Computed values

Formula; Symmetry; Method; Result
WNi2; Immm; SevenNet-0 (machine-learned potential); "Hill-averaged shear modulus GH 67.62 GPa; E_Hill 187.7 GPa; Poisson's ratio (Voigt–Reuss–Hill average) 0.388; polycrystalline longitudinal sound velocity 5.264 km s⁻¹; polycrystalline shear wave velocity 2.250 km s⁻¹; Debye temperature ΘD from the average sound velocity 326.4 K"
silver(I) perrhenate; I41/a, No. 88; DFT (PBEsol); "Hill-averaged shear modulus GH 10.48 GPa; E_Hill 29.34 GPa; elastic constant C11 67.04 GPa; elastic constant C12 28.72 GPa; elastic constant C13 45.51 GPa"
CrGeF6; R-3, No. 148; MACE-MPA-0 (machine-learned potential); "Hill-averaged shear modulus GH 21.86 GPa; E_Hill 49.57 GPa; Poisson's ratio (Voigt–Reuss–Hill average) 0.134; polycrystalline longitudinal sound velocity 3.955 km s⁻¹; polycrystalline shear wave velocity 2.571 km s⁻¹; Debye temperature ΘD from the average sound velocity 340.5 K"
ScPdAg4; F-43m; MACE-MPA-0 (machine-learned potential); "Hill-averaged shear modulus GH 11.25 GPa; E_Hill 32.44 GPa; elastic constant C11 131.9 GPa; elastic constant C12 75.33 GPa; elastic constant C44 5.38 GPa; Poisson's ratio (Voigt–Reuss–Hill average) 0.443"